{"formula": "RbNiSe2", "sg": "#119", "xc": "r2SCAN+rVV10", "volume per atom [Å^3/atom]": 24.9}
{"formula": "ZrTi", "sg": "#123", "xc": "GGA-PBEsol", "volume per atom [Å^3/atom]": 19.4}